| compound | case | functional | remark | intrinsic activation energy of the surface step, from the adsorbed reactant [eV] |
|---|---|---|---|---|
| decomposition of surface-bound CH2C to surface-bound CHC and hydrogen adatom on Cu(111) | - | rev-vdW-DF2 | this method missed its lab check | 1.18 |
| the reaction Ru(tmm)(CO)* → Ru(CO)* + tmm* on Ru(10-15) | tmm: trimethylenemethane | rev-vdW-DF2 | this method missed its lab check | 0.74 |